Computed values

| Crystal | Functional | Remark | Reaction energy at infinite separation of the adsorbed species [eV] |
|---|---|---|---|
| cyclo[C(C(CH)(CH3))CCHC(CH3)(O)CHCH]_ad → cyclo[C(C(C)(CH3))CCHC(CH3)(O)CHCH]_ad + H_ad on the (10-11) surface of Ru | r²SCAN+rVV10//rev-vdW-DF2 | not checked against measurements | -0.29 |